First-principles data

- B2AsSb in R3m, neutral Sb vacancy, 28-atom cell: revPBE cell spin magnetic moment 1 Bohr magnetons, max. atomic spin moment m_s 0.131 Bohr magnetons
- rhombohedral CdSnO3, neutral vacant Sn site (Va_{Sn}), calculated in a cell of 30 atoms: r²SCAN cell spin magnetic moment 4 Bohr magnetons, max. atomic spin moment m_s 0.518 Bohr magnetons
- WSBr in F-43m, Nb on the W site (Nb_{W}), 1/8 substitution: GGA-PBE (remark: doubtful) cell spin magnetic moment 1 Bohr magnetons, max. atomic spin moment m_s 0.196 Bohr magnetons
- 6H-PbI2 in P3m1, Te substituting for I (site 3 of 6), 1 in 24: GGA-PBEsol cell spin magnetic moment 1 Bohr magnetons, max. atomic spin moment m_s 0.486 Bohr magnetons
- ordered GeS1.75Se0.25 in P3m1, P on the S site (P_{S}) (site 2 of 7), P doping level: 3.57%: PBEsol+D3 (remark: doubtful) cell spin magnetic moment 0.169 Bohr magnetons, max. atomic spin moment m_s 0.088 Bohr magnetons
- ordered AlP0.8As0.2 in R3m, neutral vacant Al site (Va_{Al}) (site 3 of 5), calculated in a cell of 30 atoms: GGA-PBE (remark: doubtful: the moment doesn't fit the electron count, so bands are partly filled on this k-mesh) cell spin magnetic moment 1.667 Bohr magnetons, max. atomic spin moment m_s 0.210 Bohr magnetons
- ordered MoS0.25Se1.75 in P3m1, neutral Mo self-interstitial (Mo_{i}), calculated in a cell of 36 atoms: rVV10 cell spin magnetic moment 4 Bohr magnetons, max. atomic spin moment m_s 2.170 Bohr magnetons
- ordered Ga0.5Al0.5P in P-4m2, neutral vacant Al site (Va_{Al}), calculated in a cell of 32 atoms: revPBE (remark: doubtful: the moment doesn't fit the electron count, so bands are partly filled on this k-mesh) cell spin magnetic moment 1.887 Bohr magnetons, max. atomic spin moment m_s 0.143 Bohr magnetons
- Cs2BiSbO4 in C2, N on the O site (N_{O}) (next to 1 Sb), N doping level: 12.5%: LDA (remark: doubtful: it relaxed to a cell whose proportions differ from the given one's by over 8%) cell spin magnetic moment 1 Bohr magnetons, max. atomic spin moment m_s 0.426 Bohr magnetons
- ordered PbTe0.5S0.5 in P4/mmm, neutral Te-on-Pb antisite (Te_{Pb}) (next to 2 S and 4 Te), calculated in a cell of 32 atoms: GGA-PBE (remark: doubtful: the moment doesn't fit the electron count, so bands are partly filled on this k-mesh) cell spin magnetic moment 0.620 Bohr magnetons, max. atomic spin moment m_s 0.311 Bohr magnetons
- CdZnSeTe in R3m, neutral Zn-on-Te antisite (Zn_{Te}), calculated in a cell of 28 atoms: PBE+D4 (remark: doubtful: the moment doesn't fit the electron count, so bands are partly filled on this k-mesh) cell spin magnetic moment 1.121 Bohr magnetons, max. atomic spin moment m_s 0.102 Bohr magnetons
- alpha-quartz BeF2 in P3121, Li substituting for Be, 16.7% Li: GGA-PBEsol cell spin magnetic moment 1 Bohr magnetons, max. atomic spin moment m_s 0.193 Bohr magnetons
- Li3PSeS3 in Cm, Cl on the Se site (Cl_{Se}), 1/8 substitution: PBEsol+D3 cell spin magnetic moment 1 Bohr magnetons, max. atomic spin moment m_s 0.408 Bohr magnetons
- zeta-Nb2O5, P on the O site (P_{O}) (next to 1 Nb), 1/20 substitution: LDA (remark: doubtful) cell spin magnetic moment 0.390 Bohr magnetons, max. atomic spin moment m_s 0.129 Bohr magnetons
- YScGaN3 in P3m1, C substituting for N (next to 3 Ga and 3 Sc), 1 in 12: mBJ (remark: doubtful) cell spin magnetic moment 1 Bohr magnetons
- MoAlB in C2/c, Mn substituting for Mo, 1 in 10: GGA-PBEsol (remark: doubtful) cell spin magnetic moment 0.130 Bohr magnetons